layer of adsorbed OH on Si-terminated hexagonal MoSi2(10-11), in-plane cell area 1.07 nm²
functional: optB88-vdW//rev-vdW-DF2
remark: not checked against measurements; the surface itself rearranges; at best metastable in rev-vdW-DF2
mean reaction energy per adsorbate for forming the adlayer from H2O(g) and H2(g), at 16.9 nm⁻²: -1.01 eV

an adlayer of CH3C on Mo(110), 1.12 nm² cell
functional: RPBE//rev-vdW-DF2
remark: a forced packing, past saturation
mean reaction energy per adsorbate for forming the adlayer from CH4(g) and H2(g), at 11.6 nm⁻²: 2.85 eV

adlayer of iPr-amd on Ni/Si-terminated NiSi(010) (axes b < a < c), 1.73 nm² cell, iPr-amd: N,N'-diisopropylacetamidinate
functional: RPBE//rev-vdW-DF2
remark: not checked against measurements; a forced packing, past saturation
adlayer formation energy per adsorbate at 2.3 nm⁻², from CH4(g), NH3(g) and H2(g): 9.99 eV

CN adlayer on the Ru(0001) surface, in-plane cell area 1.02 nm²
functional: RPBE//rev-vdW-DF2
adlayer formation energy per adsorbate at 8.8 nm⁻², from CH4(g), NH3(g) and H2(g): 2.94 eV
adlayer formation energy per adsorbate at 9.8 nm⁻², from CH4(g), NH3(g) and H2(g): 3.13 eV
adlayer formation energy per adsorbate at 13.8 nm⁻², from CH4(g), NH3(g) and H2(g): 3.88 eV

an adlayer of CH3O on Si-terminated C49-TiSi2(021) (axes a < c < b), 1.36 nm² cell
functional: optB88-vdW//rev-vdW-DF2
remark: not checked against measurements; the surface itself rearranges; may be far too high, as forms that rebuild the surface were set aside
adlayer formation energy per adsorbate at 12.5 nm⁻², from CH4(g), H2O(g) and H2(g): 0.38 eV

layer of F adatoms on the Si-terminated (111) surface of CoSi2, in-plane cell area 1.12 nm²
functional: optB88-vdW//rev-vdW-DF2
remark: not checked against measurements
mean energy of formation per adsorbate from F2(g) at 0.9 per nm²: -3.85 eV

MeCp overlayer on Rh(111), in-plane cell area 1.57 nm²
functional: rev-vdW-DF2
remark: not checked against measurements; a forced packing, past saturation
mean reaction energy per adsorbate for forming the adlayer from CH4(g) and H2(g), at 4.5 nm⁻²: 5.72 eV

adsorbate layer of CH3C on Mo5Si3(110) with Si termination, in-plane cell area 1.01 nm²
functional: optB88-vdW//rev-vdW-DF2
remark: not checked against measurements; at best metastable in rev-vdW-DF2; a forced packing, past saturation
mean reaction energy per adsorbate for forming the adlayer from CH4(g) and H2(g), at 10.9 nm⁻²: 2.47 eV
mean reaction energy per adsorbate for forming the adlayer from CH4(g) and H2(g), at 11.9 nm⁻²: 2.80 eV

an adlayer of atomic Br on Sc/Si-terminated ScSi(010) (axes c < a < b), 1.16 nm² cell
functional: r2SCAN+rVV10//rev-vdW-DF2
remark: not checked against measurements; the program warned about an electronic state
mean energy of formation per adsorbate from Br2(g) at 7.7 per nm²: -2.70 eV
mean energy of formation per adsorbate from Br2(g) at 8.6 per nm²: -2.50 eV

an adlayer of Cp on Pt(111), 1.69 nm² cell
functional: r2SCAN+rVV10//rev-vdW-DF2
remark: not checked against measurements; lies above a mixture of thinner and denser layers in rev-vdW-DF2
mean reaction energy per adsorbate for forming the adlayer from CH4(g) and H2(g), at 3.5 nm⁻²: 5.30 eV

an adlayer of atomic N on Ru/Si-terminated CsCl-type RuSi(110), 0.97 nm² cell
functional: r2SCAN+rVV10//rev-vdW-DF2
remark: not checked against measurements; lies above a mixture of thinner and denser layers in rev-vdW-DF2
mean energy of formation per adsorbate from N2(g) at 4.1 per nm²: -0.08 eV

Cp/CoAl(110) (Al/Co-terminated), in-plane cell area 1.6 nm²
functional: rev-vdW-DF2
remark: not checked against measurements; lies above a mixture of thinner and denser layers in rev-vdW-DF2
mean reaction energy per adsorbate for forming the adlayer from CH4(g) and H2(g), at 3.8 nm⁻²: 5.00 eV

an adlayer of Cp on Ni(111), 0.85 nm² cell
functional: r2SCAN+rVV10//rev-vdW-DF2
remark: not checked against measurements; at best metastable in rev-vdW-DF2; a forced packing, past saturation
mean reaction energy per adsorbate for forming the adlayer from CH4(g) and H2(g), at 4.7 nm⁻²: 6.08 eV

Ir(111) surface with a cyclopentadienyl adlayer, in-plane cell area 1.61 nm²
functional: r2SCAN+rVV10//rev-vdW-DF2
remark: not checked against measurements; at best metastable in rev-vdW-DF2; a forced packing, past saturation
mean reaction energy per adsorbate for forming the adlayer from CH4(g) and H2(g), at 5.0 nm⁻²: 6.37 eV

C2H5 adlayer on the W(110) surface, in-plane cell area 1.14 nm²
functional: r2SCAN+rVV10//rev-vdW-DF2
mean reaction energy per adsorbate for forming the adlayer from CH4(g) and H2(g), at 8.8 nm⁻²: 1.32 eV

OH adlayer on the Co(0001) surface, in-plane cell area 0.85 nm²
functional: rev-vdW-DF2
remark: not checked against measurements; at best metastable in rev-vdW-DF2
mean reaction energy per adsorbate for forming the adlayer from H2O(g) and H2(g), at 11.8 nm⁻²: -0.28 eV
mean reaction energy per adsorbate for forming the adlayer from H2O(g) and H2(g), at 14.1 nm⁻²: -0.16 eV

an adlayer of SiH3 on Cu(111), 0.9 nm² cell
functional: RPBE//rev-vdW-DF2
mean reaction energy per adsorbate for forming the adlayer from SiH4(g) and H2(g), at 1.1 nm⁻²: -0.03 eV
mean reaction energy per adsorbate for forming the adlayer from SiH4(g) and H2(g), at 2.2 nm⁻²: -0.04 eV
mean reaction energy per adsorbate for forming the adlayer from SiH4(g) and H2(g), at 3.3 nm⁻²: -0.06 eV
mean reaction energy per adsorbate for forming the adlayer from SiH4(g) and H2(g), at 4.4 nm⁻²: -0.05 eV
mean reaction energy per adsorbate for forming the adlayer from SiH4(g) and H2(g), at 5.5 nm⁻²: 0.05 eV
mean reaction energy per adsorbate for forming the adlayer from SiH4(g) and H2(g), at 6.7 nm⁻²: 0.23 eV

an adlayer of atomic Cl on N-terminated ε-TaN(10-11), 1.12 nm² cell
functional: RPBE//rev-vdW-DF2
remark: not checked against measurements; the surface itself rearranges
mean energy of formation per adsorbate from Cl2(g) at 10.7 per nm²: -1.56 eV
mean energy of formation per adsorbate from Cl2(g) at 12.5 per nm²: -1.20 eV

adsorbate layer of SiCl on NiSi2(111) with Si termination, in-plane cell area 1.15 nm²
functional: RPBE//rev-vdW-DF2
remark: not checked against measurements; the surface itself rearranges; at best metastable in rev-vdW-DF2
adlayer formation energy per adsorbate at 11.3 nm⁻², from SiH4(g), HCl(g) and H2(g): 0.09 eV

an adlayer of CH3O on Si-terminated MnP-type RhSi(011) (axes b < a < c), 1.58 nm² cell
functional: r2SCAN+rVV10//rev-vdW-DF2
remark: not checked against measurements; the surface itself rearranges; may be far too high, as forms that rebuild the surface were set aside
adlayer formation energy per adsorbate at 10.7 nm⁻², from CH4(g), H2O(g) and H2(g): 0.55 eV
adlayer formation energy per adsorbate at 11.4 nm⁻², from CH4(g), H2O(g) and H2(g): 0.63 eV
adlayer formation energy per adsorbate at 12.0 nm⁻², from CH4(g), H2O(g) and H2(g): 0.86 eV

an adlayer of TiCp on Al-terminated γ-TiAl(110), 1.83 nm² cell
functional: r2SCAN+rVV10//rev-vdW-DF2
remark: not checked against measurements; the energy of spin polarization is rev-vdW-DF2's; the slab's lower magnetic state isn't used
E_form per adsorbate (mean, 2.7 nm⁻², reference states Ti(s), CH4(g), H2(g)): 4.41 eV

an adlayer of CH on Si-terminated NbSi2(10-12), 1.53 nm² cell
functional: rev-vdW-DF2
remark: not checked against measurements; the surface itself rearranges; at best metastable in rev-vdW-DF2; a forced packing, past saturation
mean reaction energy per adsorbate for forming the adlayer from CH4(g) and H2(g), at 11.7 nm⁻²: 1.69 eV

atomic Cl adlayer on Al/Sc-terminated Al3Sc(111), in-plane cell area 1.16 nm²
functional: rev-vdW-DF2
remark: not checked against measurements; the surface itself rearranges
mean energy of formation per adsorbate from Cl2(g) at 11.2 per nm²: -2.12 eV

an adlayer of acac on Al/Ni-terminated NiAl(110), 1.64 nm² cell, acac: acetylacetonate
functional: r2SCAN+rVV10//rev-vdW-DF2
remark: not checked against measurements; the surface itself rearranges; at best metastable in rev-vdW-DF2; may be far too high, as forms that rebuild the surface were set aside
adlayer formation energy per adsorbate at 4.9 nm⁻², from CH4(g), H2O(g) and H2(g): 5.68 eV

an adlayer of OH on Si-terminated PtSi(011) (axes b < a < c), 1.58 nm² cell
functional: r2SCAN+rVV10//rev-vdW-DF2
remark: not checked against measurements; lies above a mixture of thinner and denser layers in rev-vdW-DF2
mean reaction energy per adsorbate for forming the adlayer from H2O(g) and H2(g), at 2.5 nm⁻²: -1.73 eV

(100) facet of CoSi, Co/Si-terminated, with adsorbed SiH3, in-plane cell area 1.17 nm²
functional: rev-vdW-DF2
remark: not checked against measurements
mean reaction energy per adsorbate for forming the adlayer from SiH4(g) and H2(g), at 6.8 nm⁻²: -0.86 eV
mean reaction energy per adsorbate for forming the adlayer from SiH4(g) and H2(g), at 8.5 nm⁻²: -0.51 eV